DFT results

CCSD(T)//ωB97X-D3(BJ) gives the gas-phase dissociative ionization e⁻ + GeMe2I → GeMeI⁺ + CH3 + 2 e⁻ (remark: not checked against measurements) a thermochemical threshold energy at 0 K of 10.21 eV. ωB97M-V//ωB97X-D3(BJ) gives the gas-phase dissociative electron attachment e⁻ + CoCl2 → CoCl⁻ + Cl (remark: not checked against measurements) a thermochemical threshold energy at 0 K of 2.80 eV. CCSD(T)//ωB97X-D3(BJ) predicts that the gas-phase dissociative ionization e⁻ + 4-MeC6H4NH2 → C6H6N⁺ (SMILES Nc1cc[c]cc1) + CH3 + 2 e⁻ (parent molecule: 4-methylaniline) has a thermochemical threshold energy at 0 K of 12.11 eV. ωB97M-V//ωB97X-D3(BJ) predicts that the gas-phase dissociative electron attachment e⁻ + InMe2(OSiH3) → InMe2⁻ + SiH3O (remark: not checked against measurements) has a thermochemical threshold energy at 0 K of 3.05 eV.